Computed values

r2SCAN with HSE06 band edges predicts that a tantalum dopant on a lanthanum site in rhombohedral perovskite AlLaO3 (remark: spin-orbit coupling matters here, and is left out; less sure for a partly filled d or f shell; r2SCAN misplaces the host's 4f levels; the host's gap may be too narrow) has a (2+/+) double donor level above the valence band of 3.44 eV, a (2+/+) double donor level below the conduction band of 1.88 eV, a (+/0) donor level above the valence band of 4.10 eV, a (+/0) donor level below the conduction band of 1.22 eV, a (0/−) acceptor level above the valence band of 5.09 eV and a (0/−) acceptor level below the conduction band of 0.22 eV.

HSE06 gives the oxygen vacancy with an added hydrogen atom near the interface of amorphous Al2O3 deposited on β-Ga2O3(-201) (0.7 angstroms inside the Al2O3 (amorphous) from interface 2) (remark: one site in one model; the passivant doesn't stay bonded at the defect; its depth differs with its charge) a total spin magnetic moment (q = +3) of 0.00 Bohr magnetons, a shortest bond length of the H atom, to O, charge state +3 of 0.972 Å and an intrinsic atomic orbital charge, H atom, q = +3 of 0.41 e.

Measurements on CdTe (F-43m) find a defect level below the conduction band of 13.9 meV (for Li, donor, interstitial). r2SCAN+rVV10 with HSE06 band edges + a hydrogenic model with r2SCAN's band mass gives interstitial Li in zinc-blende CdTe (F-43m) (remark: a lower state may be missing; spin-orbit coupling matters here, and is left out) a (+/0) donor level above the valence band of 1.56 eV and a (+/0) donor level below the conduction band of 0.01 eV.

HSE06 gives a pair made of a tin dopant on a hafnium site and a sulfur dopant on an oxygen site in baddeleyite-type HfO2 (charge -1, spin 1/2, on the O site with 3 Hf at a mean 2.08 Å, about C1 symmetry, nucleus: O with 3 Hf at 2.14 to 2.22 Å, 1 Sn at 2.20 Å and 1 O at 2.46 Å, 2.2 Å from the atom with the most spin) (remark: this charge is never the stable one) a principal component of A(¹⁷O) with the smallest absolute value of -113 MHz, a ¹⁷O principal hyperfine coupling constant (middle by magnitude) of -114 MHz, a ¹⁷O principal hyperfine coupling constant (largest in magnitude) of -152 MHz and an A_iso^core(¹⁷O) of 8.87 MHz.

rev-vdW-DF2//r2SCAN+rVV10 predicts that the etch step SF6(g) → 3 F (each on 1 Ni) + SF3 (near the surface, with no covalent bond to it), where the SF3 is held as a cation (SF6 breaking its S-F bond) on Ni (111) surface, no adsorbates (surface unit cell of 0.83 nm²) (remark: not checked against measurements) has an adsorption energy of the reactant in the initial state, negative when bound of -0.18 eV and a ΔE_rxn (separated reactants → product) of -1.90 eV.

LAK on r2SCAN geometries predicts that an O atom (bonded to 3 In and 1 Zn; 2.55 Å from the defect) at an O vacancy (charge 0; the missing O was bonded to 1 In and 2 Zn; nearest metals Zn at 1.7 Å, In at 1.8 Å, Zn at 2.3 Å, Zn at 3.4 Å and Zn at 3.5 Å) in amorphous ternary oxide containing indium and zinc in a mole ratio of 1 to 1 (remark: such values missed their lab check; a learned potential made the glass; the structure isn't a minimum in HSE06) has a ¹⁷O QCC (C_Q) of -3.48 MHz.

RPBE predicts that a W monomer at a close-packed step on Pt(100) (remark: the same calculation in r2SCAN+rVV10 missed its lab check on barriers; the adatom is metastable, as it's lower once it enters or rearranges the surface) has a ledge diffusion barrier, hopping at the foot of the step of 1.099 eV, an energy barrier for an adatom at the upper step edge to hop down to the lower terrace of 2.090 eV and an Ea for step descent by exchange (initial state at the upper step edge) of 0.091 eV.

HSE06 ΔSCF on r2SCAN geometries gives an O atom (neighbours Zn at 1.88 Å (which has 4 O), Zn at 2.00 Å (4 O), In at 2.03 Å (5 O); 2.5 Å from the defect) at interstitial H (charge -1; as H on metal; nearest metals Zn at 1.7 Å, Zn at 1.7 Å, Zn at 2.1 Å, Zn at 2.6 Å and In at 3.1 Å) in amorphous ternary oxide containing indium and zinc in a mole ratio of 1 to 5 (remark: not checked against measurements; a learned potential made the glass; usually not the lowest form at this charge; without the cell's charged background, about 0.2 eV higher per unit of positive charge) an O 1s BE shift vs. mean O BE of the defect-free film of -0.99 eV.

r²SCAN gives a pair made of a tin dopant on a gallium site and a calcium dopant on a gallium site in GaN (charge 0, atom: Sn with 4 N at 2.00 to 2.06 Å, part of the defect) a Sn Bader charge q (ground state) of 1.99 e.

r2SCAN+rVV10 predicts that a freestanding (0001)-oriented α-Al2O3 (corundum structure, R-3c) film 7 cation layers thick (2×2 periodicity, unpassivated, In substituted for Al at 1 per 78 Å² cell in cation layer 2 from the surface, orientation indexed to a = 4.8 Å, b = 4.8 Å, c = 13.0 Å) (remark: not checked against measurements) has a mean effective coordination number (ECoN) of In of 6.0, a mean distance from In to its bonded neighbours of 2.094 Å, an average q_Bader(In) of 1.97 e and a mean bond-vector change far from the dopant atoms of 0.00 Å.

PBEsol on r2SCAN geometries gives vacancy-mediated migration of titanium in AlOs (Pm-3m) (Ti substituting for Os together with an Os vacancy as the initial state, whose lowest-energy solute-vacancy complex places Ti on an Al site) (remark: not checked against measurements; the host rearranges differently round the pair and the lone vacancy) a solute–vacancy binding energy (positive = attractive) of 0.56 eV.

harmonic transition-state theory on r2SCAN+rVV10//rev-vdW-DF2 predicts that AlH2I(ads) → AlHI(ads) + H(ads) on Al/Cu-terminated θ-CuAl2(101) (remark: the same calculation in rev-vdW-DF2 missed its lab check on barriers) has a log10(kf/s⁻¹) at 200 °C of 12.1, a log10(kf/s⁻¹) at 300 °C of 12.3, a log10(kf/s⁻¹) at 400 °C of 12.4, a log10 of the reverse rate coefficient in s⁻¹ per surface site at 300 °C, for unit coverages of the reacting species of 9.2 and a log₁₀ of the surface reaction probability per collision from the gas phase at 300 °C of 0.0.

RPBE//rev-vdW-DF2 gives CH3CH2O on Ru(0001) with 11.8 preadsorbed F atoms per nm² (1.02 nm² surface supercell) (remark: the same calculation in rev-vdW-DF2 missed its lab check on clean surfaces) a formation energy relative to CH4(g), H2O(g) and H2(g) of 2.71 eV and an adsorption energy penalty vs. the clean surface (positive = weaker binding) of 0.87 eV.

optB86b-vdW on r2SCAN geometries gives a beryllium dopant on a nitrogen site in HfN (Fm-3m) (Δμi ≤ 0 and vacancy E_f ≥ 0 as the only bounds on the rich limits, no limits from other compounds) (remark: not checked against measurements) a heat of solution of bulk beryllium at the Hf-rich limit of 1.17 eV and a heat of solution of bulk beryllium at the N-rich limit of 2.83 eV.

PBEsol ΔSCF on r2SCAN geometries predicts that Al on Y's site next to Zr on Y's site in cubic Y2O3 (Ia-3) (charge -1, on the Y site with 6 O at 2.25 to 2.33 Å, atom: Al with 3 O at 1.82 to 1.86 Å and 2 Y at 2.98 to 2.99 Å, part of the defect) (remark: such values missed their lab check, which had only other elements) has an Al 2p core-level binding energy shift relative to substitutional Al on the Y site in charge state 0 of -1.39 eV.

r²SCAN predicts that a pair made of a missing lanthanum atom and a hafnium dopant on a lanthanum site in A-La2O3 (charge state -2, at the O site coordinated by 4 La at 2.37–2.45 Å) (remark: such values missed their lab check) has an initial-state ΔBE(O 1s) vs. defect-free crystal (single atom at r = 5.3 Å from defect center) of -0.54 eV.